Calculated properties

* TiN(100) (clean surface), reaction GaCl3 → GaCl2* + Cl*, in-plane cell area 1.16 nm²: RPBE//r²SCAN+rVV10 (remark: r2SCAN+rVV10 missed its lab check on barriers; a higher saddle may lie on the way; other bonds change too; the adsorbed molecule has a nearly broken bond; the saddle may be that of another motion) activation barrier (from the adsorbed state) 0.67 eV
* amorphous HfO2 with a surface OH density of 6.7 nm⁻², surface O atom (bonded to 2 Hf, and to Mo of the adsorbate; 1.7 Å below the adsorbate-free surface's top heavy atom) beside intact adsorbed MoOCl4, 0.84 nm⁻² coverage: r²SCAN on r²SCAN+rVV10 geometries (remark: one small patch, and a learned potential made the glass; at best metastable, as a reacted form is lower; a bond of the surface opens) Bader charge of O (ground state) -1.09 e, Bader charge of O (with the core hole, counting its charge) -0.74 e
* free-standing (100) slab of tetragonal (P42/nmc) ZrO2 with 8 cation layers, hkl for a 3.6 × 3.6 × 5.2 Å cell, 1 O_ads (peroxo) per 37 Å² cell per side: r²SCAN+rVV10 (remark: not checked against measurements; only metastable; rough) energy of a triplet state above the singlet 3.9 eV
* bare NiSi (010) substrate (Pnma axes, b < a, c), C atom (in CH3; bonded to 3 H, and to Si of the surface; one of 2 alike) of reacted InMe3 (split into CH3In (on Ni and Si) and 2 × CH3 (on Si)), 0.89 nm⁻² coverage: RPBE ΔSCF on r²SCAN+rVV10 geometries (remark: its lab check passed, but had no case like this; the thin slab distorts; the surface is metastable, as it has a lower form; other products may be lower) core-level C 1s binding energy (from the Fermi level, calibrated to one measured line) 283.64 eV
* gaseous GaMe(hfac), name: (hexafluoroacetylacetonato)(methyl)gallium: r²SCAN-D4//ωB97X-D3(BJ) (remark: not checked against measurements) vertical ionization energy 7.12 eV, adiabatic ionization energy 6.78 eV, vertical electron affinity 0.59 eV
* diamond cubic Si (Fd-3m), Pt on Si's site next to interstitial C, charge +1, Cs symmetry, local vibrational mode: the highest of 2: PBEsol at r²SCAN's lattice harmonic wavenumber (64-site cell, one k-point) 982 cm-1
* Pt (Fm-3m), O interstitial, ground-state configuration, O adjacent to 4 Pt, O2 gas as the O reservoir: r²SCAN+rVV10 on rescaled r²SCAN geometries (remark: the same calculation in r2SCAN missed its lab check on heats of solution; run without spin, though r2SCAN would give the crystal moments) solution energy (without zero-point energy) 1.44 eV, solution energy (with zero-point energy from r2SCAN) 1.48 eV
* bare RuAl(110), C atom (bonded to 3 H and C; 4.0 Å above the adsorbate-free surface's top heavy atom) of intact adsorbed Si(OEt)4, coverage 1.00 per nm²: r²SCAN ΔSCF on r²SCAN+rVV10 geometries (remark: not checked against measurements; at best metastable, as a reacted form is lower) initial-state part of the C 1s shift (relative to C bonded to 3 H and C in gaseous Si(OEt)4, after adding the adsorbate-free surface's work function) 0.96 eV
* an extra Co atom in fluorosilicate glass (SiOF) with 7% F, Fermi level at mid-gap: HSE06 on r²SCAN geometries (remark: not checked against measurements; the glass is a bond-switching model) most stable charge state 1 e
* Si0.5Ge0.5(100)-(2×1), with one H on each dimer atom, after replacing 1.6 H per nm² by F, 1.23 nm² cell: r²SCAN+rVV10 (remark: one random arrangement of the alloy) mean Bader charge (added F bonded to 1 Si) -0.88 e, mean F-Si bond length (added F bonded to 1 Si) 1.610 Å
* 3C-SiC, Ti interstitial, q = +4, no scattering by free electrons or holes: PBEsol (partly with r²SCAN force constants) + T-matrix and Boltzmann transport (remark: the same calculation in r2SCAN missed its lab check on dopants that give free carriers; the defect's scattering is probably a little low; may not be converged in the phonon mesh; from a small supercell, whose images affect the defect strongly) threshold defect concentration (lowering the lattice thermal conductivity at 300 K by 10%) 4e+18 cm⁻³, threshold defect concentration (lowering the lattice thermal conductivity at 300 K by 50%) 6.5e+19 cm⁻³
* amorphous InGaZnO4, Zn atom (bonded to 3 O; 2.81 Å from the defect) at an O vacancy holding two H (charge +2; as one H on metal and a hydroxyl; the missing O was bonded to 2 Ga and 1 Zn; nearest metals Ga at 2.0 Å, Zn at 2.1 Å, Ga at 2.5 Å, Ga at 3.1 Å and In at 3.4 Å): HSE06 on r²SCAN geometries (remark: such values missed their lab check; a learned potential made the glass) quadrupole coupling C_Q of ⁶⁷Zn 52.5 MHz
* RuCl2(CO)3* + AlH2* → RuCl(CO)3* + AlH2Cl* on Ru(0001): harmonic transition-state theory on RPBE//rev-vdW-DF2 (remark: the barrier may be too low, as DFT didn't follow the whole path) log10 of the forward rate constant in s⁻¹ (200 °C, per site at unit coverages) 10.4, log10 of the forward rate constant in s⁻¹ (300 °C, per site at unit coverages) 10.8, log10 of the forward rate constant in s⁻¹ (400 °C, per site at unit coverages) 11.0, log10 of the backward rate constant in s⁻¹ (300 °C, per site at unit coverages) 0.8
* the (210) twin boundary in C54 TiSi2, with a the shortest axis and c the longest: r2SCAN shortest Si-Si distance 2.41 Å, shortest Si-Ti distance 2.45 Å, shortest Ti-Ti distance 2.89 Å
* the gas-phase reaction Al(CH3CH(CH3)O)(N(CH3)2)2 → Al(CH3CH(CH2)O)(N(CH3)2) + HN(CH3)2: transition-state theory on ωB97M(2)//PBE0-D3(BJ) with Lindemann falloff (remark: the same calculation in ωB97M-V missed its lab check on main-group rates; the saddle lies below the separated products) log10 of the rate constant in s⁻¹ (300 °C, in 100 Pa of N2) -2.9
* m-phase HfO2(010) film between TiN(001) contacts with 7.5 added oxygen atoms per square nanometer, O atom (bonded to 2 Ti at 1.93 to 2.14 Å and 2 Hf at 2.13 to 2.46 Å; 4.6 Å from the defect's centre; 1.9 Å into the monoclinic HfO2(010) from the electrode's outer plane) at an O vacancy (2.1 Å into the monoclinic HfO2(010) from the electrode's outer plane) in a stack: LAK ΔSCF on r²SCAN geometries (remark: atoms' shifts narrowly missed their lab check; one small model of the interface; includes a wider rearrangement of the stack) core-level O 1s binding-energy shift (relative to the same atom without the defect) 0.21 eV
* β-Ga2O3 (C2/m) with Nb on 4.17% of the Ga sites (1.6×10²¹ cm⁻³), periodic array of neutral dopants, site beside 6 O, at the undoped r2SCAN lattice, site symmetry m, no spin-orbit coupling: TASK on r²SCAN geometries (remark: not checked against measurements; dopant states pin the Fermi level, so the carrier count is an estimate) shift of the valence band edge on doping (aligned at the host's cores) -0.044 eV, spectral weight kept by the valence band edge 98 %, share of the valence band edge on Nb 0.1 %, spin splitting of the valence band edge (minority minus majority) 0.001 eV, shift of the conduction band edge on doping (aligned at the host's cores) 0.112 eV, spectral weight kept by the conduction band edge 91 %
* zinc-blende GaP (F-43m), interstitial F, in the lowest form on its migration path: HSE06 (remark: not checked against measurements) isotropic principal value of the elastic dipole (positive if it expands the crystal) (charge -1, Fermi level at the valence band top) 3.5 eV
* Si–H bond-breaking reaction of SiH(GeH3)2–H, a cluster model for SiGe, with OH⁻(aq), extra explicit waters: 3, etchant: 1 M, mechanism: associative: LC-ωPBE-D3(BJ)/SMD//B3LYP-D4 (remark: this method missed its lab check) Gibbs energy of the reactant complex relative to the separated reactants (25 °C) 32.2 kJ/mol, Gibbs energy of the first transition state relative to the separated reactants (Si-O forms, 25 °C) 60.6 kJ/mol, Gibbs energy of the first intermediate relative to the separated reactants (adduct, 25 °C) 39.4 kJ/mol, Gibbs energy of the second transition state relative to the separated reactants (Si-H breaks, 25 °C) 78.9 kJ/mol, Gibbs energy of the second intermediate relative to the separated reactants (with the bond broken and a new group on the center, 25 °C) 66.8 kJ/mol, Gibbs energy of the product complex relative to the separated reactants (25 °C) -52.2 kJ/mol
* amorphous Al2O3 with a surface OH density of 7.2 nm⁻², reacted CH2 (turned into CH3 (with H from the slab, on O)), 0.90 nm⁻² coverage: r²SCAN on r²SCAN+rVV10 geometries (remark: one small patch, and a learned potential made the glass; the surface is metastable, as it has a lower form; other products may be lower) shift of the vacuum level by the adsorbate (relative to the adsorbate-free surface) -0.01 eV
* reaction NbH3Cp2* → NbH3(Cp)* + (Cp)* on Si-terminated NbSi2(10-12): harmonic transition-state theory on rev-vdW-DF2 (remark: this method missed its lab check on barriers; the surface itself rearranges) log10 of the backward rate constant in s⁻¹ (300 °C, per site at unit coverages) -3.5
* aqueous-phase Ge–O bond scission in the GeO2 cluster model Ge(OH)3-OGe(OH)3 by HO2⁻ without O–O cleavage in the anion, extra explicit waters: 3, etchant: 1 M, mechanism: associative: B3LYP-D4/C-PCM (remark: this method missed its lab check) Gibbs energy rise at 25 °C (between the two points that set ωB97M-V's barrier) 33.1 kJ/mol
* Σ43 (335)[1-10] symmetric tilt grain boundary in fcc Cu: RPBE (remark: the same calculation in r2SCAN missed its lab check; may depend on the cell's size) grain boundary energy 0.560 J/m²
* gaseous ZnMe(NiPr2), name: (diisopropylamido)(methyl)zinc: PBE0-D3(BJ)//ωB97X-D3(BJ) (remark: not checked against measurements; the ion is at best metastable) adiabatic electron affinity -0.36 eV, anion vertical detachment energy 0.59 eV